DFT results

Calculations on SrPuO2Br in P21/m with r2SCAN+U yield a quadrupole coupling size (Br) of 26.5 MHz and a highest NQR line (Br) of 13.3 MHz.

Calculations on RbK2Mn2F7 in I4/mmm with r2SCAN+U yield a quadrupole coupling size (K) of 2.27 MHz, a highest NQR line (K) of 1.14 MHz, a field gradient Vzz (Mn) of -0.64 ×10²¹ V/m², a field gradient's asymmetry (Mn) of 0.00, a quadrupole coupling size (Mn) of 5.12 MHz and a highest NQR line (Mn) of 1.54 MHz.

With DFT-r2SCAN, we obtain for La2Au4Sn3Ge in P-4m2 a quadrupole coupling size (Ge) of 37.9 MHz and a highest NQR line (Ge) of 6.31 MHz.

Calculations on CuZn2F8 in P-1 with r2SCAN+rVV10 yield a quadrupole coupling size (Zn) of 11.0 MHz and a highest NQR line (Zn) of 3.08 MHz.